According to r²SCAN+rVV10, a freestanding HfO2 membrane with (101) faces and 3 cation layers, derived from the centrosymmetric Pbcn polymorph (indexed on a 4.9 × 5.7 × 5.2 Å cell, bare) (remark: not checked against measurements; the film left that phase as it relaxed, and what it became depends on the search) has a mean cation Bader charge Q_B in cation layer 1 from the surface, averaged over the upper and lower faces of 2.59 e and a mean cation Bader charge Q_B in cation layer 2 from the surface, averaged over the upper and lower faces of 2.62 e.